With DFT-PBEsol, we obtain for GaAlAsSb (Pmm2) a Hill shear modulus of 34.18 GPa and a Young's modulus (Voigt–Reuss–Hill average) of 86.20 GPa.

Calculations on Ti3TaSi4 (Pmmm) with optB88-vdW yield a D(E) averaged from about 0.2 eV below to about 0.2 eV above E$_{F}$ of 0.558 states/eV per atom.

Calculations on AgAlO$_{2}$ (R$\bar{3}$m) with PW91 (remark: doubtful) yield a hole effective mass m$_{h}$* harmonically averaged over directions of 1.286 mₑ.

With PET-OMat-S (machine-learned potential), we obtain for TaNb$_{3}$C$_{2}$N$_{2}$ (I4/mmm) (-0.5% biaxial strain in the (001) plane) a strain energy of 1.255 meV/atom and an average of the two in-plane principal stresses (tension taken as positive) of -3.605 GPa.